Simulation summary

r2SCAN run on BBa2ClO3 (space group P-3m1) finished: energy separation between the two highest valence bands = 0.16 eV
r2SCAN run on LaZnInS3 (space group Pnma) finished: energy separation between the two highest valence bands = 0.32 eV
r2SCAN run on Ag2F6InK (space group P21/c) finished: energy separation between the two highest valence bands = 0.00 eV
r2SCAN+rVV10 run on Na2S6Sr2U (space group C2/m) finished: energy separation between the two highest valence bands = 0.25 eV
r2SCAN run on ScInO3 (space group Pnma) finished: energy separation between the two highest valence bands = 0.04 eV
r2SCAN run on F6PdRa (space group R-3m) finished: energy separation between the two highest valence bands = 0.04 eV
r2SCAN+rVV10 run on DyNaTe2 (space group R-3m) finished: energy separation between the two highest valence bands = 0.00 eV
r2SCAN run on BaO3Te (space group P21/c) finished: energy separation between the two highest valence bands = 0.00 eV
r2SCAN+rVV10 run on H2HoI4La (space group P-6m2) finished: energy separation between the two highest valence bands = 0.52 eV
r2SCAN run on N4Sm2U (space group Pbam) finished: energy separation between the two highest valence bands = 0.17 eV
r2SCAN run on GaMo2O8Rb (space group P-3m1) finished: energy separation between the two highest valence bands = 0.03 eV
r2SCAN+rVV10 run on CsLiS4Y2 (space group Cmcm) finished: energy separation between the two highest valence bands = 0.00 eV
r2SCAN run on CsInO8S2 (space group P-3) finished: energy separation between the two highest valence bands = 0.00 eV
r2SCAN+rVV10 run on Rb4S12SrU3 (space group Im-3m) finished: energy separation between the two highest valence bands = 0.00 eV
r2SCAN run on NaO6RbTa2 (space group P4/mmm) finished: energy separation between the two highest valence bands = 0.00 eV
r2SCAN+rVV10 run on C17H14ClNO5 (space group P-1) finished: energy separation between the two highest valence bands = 0.12 eV